r2SCAN ΔSCF on r2SCAN+rVV10 geometries run on hydroxylated m-HfO2(-111) slab with 2.3 singly coordinated and 2.3 bridge-bonded OH groups per nm² of surface, C atom (bonded to 2 C and 2 Co) of intact adsorbed dicobalt hexacarbonyl tert-butylacetylene, coverage = 0.76/nm2 (remark: not checked against measurements; less sure, as electrons probably drifted into a level that the hole pulls down) finished: core-level C 1s binding-energy shift (relative to C bonded to 2 C and 2 Co in gaseous CCTBA) = -0.16 eV, final-state (screening) part of the C 1s shift (relative to C bonded to 2 C and 2 Co in gaseous CCTBA) = -0.87 eV
PBE0-D3(BJ)//ωB97X-D3(BJ) run on gas-phase formation of Ga(OH)3 and HF from Ga(OH)2F and H2O by protonolysis finished: reaction enthalpy at 298 K = 25.6 kJ/mol
hybrid DFT (HSE06) run on monoclinic ZrO2 (P21/c), Mg on Zr's site next to Y on Zr's site, charge 0, spin 1/2, about C1 symmetry, nucleus: Zr with 7 O at 2.11 to 2.28 Å, 3.12 Å from the atom with the most spin (remark: the isotropic part lacks core polarization) finished: axial ⁹¹Zr hyperfine coupling b (A∥ = a + 2b) = -0.51 MHz
optB88-vdW//rev-vdW-DF2 run on bond scission of adsorbed CCCH2O that gives CH2CC* and O* on iridium (100) (remark: the same calculation in rev-vdW-DF2 missed its lab check) finished: activation barrier from the adsorbed reactant = 0.75 eV
r2SCAN with semicore states run on indium gallium oxide (amorphous, 1 In per 5 Ga), O atom (bonded to 2 In and 2 Ga at 1.88 to 2.32 Å), defect-free, melt-quenched sample 8 (remark: such values missed their lab check; a learned potential made the glass) finished: quadrupole coupling C_Q of ¹⁷O = 1.86 MHz
HSE06-D3(BJ)//r2SCAN+rVV10 run on (110) MgF2 surface, ligand transfer F* + GeCl4 → Cl* + GeFCl3, which hands Cl to a top Mg atom (originally bonded to 5 F), surface area of 1.58 nm² per cell (remark: r2SCAN+rVV10 missed its lab check on barriers; the products lie above the transition state; the saddle covers only part of the step) finished: activation barrier (from the adsorbed state) = 0.53 eV, transition-state energy (relative to the separated reactants) = -0.31 eV
ωB97X-D3(BJ) run on the transition state of the gas-phase ligand exchange MoH2(EtCp)2 + AlH3 → MoH3(EtCp) + AlH2(EtCp), singlet path, step 2 of 2 finished: magnitude of the imaginary frequency = 137 cm-1, Mo-Al distance (additional bond between the two reactants) = 2.93 Å, Mo-Al Mayer bond order (additional bond between the two reactants) = 0.29, H-Al distance (additional bond between the two reactants) = 2.14 Å, H-Al Mayer bond order (additional bond between the two reactants) = 0.17, total Hirshfeld charge on the first reactant's atoms = 0.17 e
HSE06 ΔSCF run on amorphous Al2O3 on amorphous InGaZnO4, Zn atom (bonded to 1 H at 1.63 Å and 3 O at 1.97 to 2.03 Å; bonded to the added H; 5.9 Å into the amorphous InGaZnO4 from the interface) at an O vacancy with added 2 H (charge +2; 6.8 Å into the amorphous InGaZnO4 from the interface) in a stack (remark: atoms' shifts narrowly missed their lab check; one small model of the interface; includes a wider rearrangement of the stack; atoms move off their sites) finished: core-level Zn 2p binding-energy shift (relative to the mean line inside the amorphous InGaZnO4 without the defect) = 0.78 eV
DFT (r2SCAN) run on Bi atom inserted into amorphous La2O3, q = 0, average of the lowest-energy sites of the cells (remark: a learned potential made the glass) finished: Bader charge of Bi = 0.04 e, net spin moment = 1 μB
DFT-PBEsol run on amorphous SiO2 with 4.1 OH per nm², band of the rock of CH3 bonded to C (mixed with the rock of CH3 bonded to N; the higher in wavenumber of 2 such; one mode per cell) at the reacting site before the step O-H* + (O)2Hf(NEtMe)2* → (O)3Hf(NEtMe)* + HNEtMe (earlier: Hf(NEtMe)4 binds at O-H and loses NEtMe as HNEtMe, then the grafted group loses NEtMe as HNEtMe to another O-H), 1.5 nm² cell (remark: such values missed their lab check in r2SCAN+rVV10; one small patch, and a learned potential made the glass) finished: harmonic wavenumber = 1034 cm-1
r2SCAN on HSE06 geometries run on beta-Ga2O3 (C2/m), C on O's site, charge -1, spin 1/2, on the O site with 3 Ga at a mean 1.87 Å, about Cs symmetry, nucleus: O with 3 Ga at 1.84 to 1.95 Å, 2.77 Å from the atom with the most spin (remark: in a test radical the isotropic part was over 25% off the all-electron value) finished: isotropic ¹⁷O hyperfine coupling a = -33.3 MHz, axial ¹⁷O hyperfine coupling b (A∥ = a + 2b) = -7.39 MHz
DFT (r2SCAN) run on InP (indium(III) phosphide) (F-43m), arsenic on the phosphorus sublattice at the P-core 30° Shockley partial dislocation, Burgers vector 1/6⟨112⟩, line along ⟨110⟩, glide plane (111), core structure: glide set, with its core atoms paired along the line, one defect per 16.7 Å of line (remark: this method missed its lab check in Si) finished: binding energy to the dislocation (positive if they attract, Fermi level 0.49 eV above the valence band) = 0.09 eV, binding energy to the dislocation (positive if they attract, Fermi level 0.99 eV above the valence band) = 0.11 eV